{"compound": "RuNi2Si3", "space_group": "P4/mmm, no. 123", "method": "HISS", "density of states within about 0.2 eV of the Fermi level [states/eV per atom]": 0.172}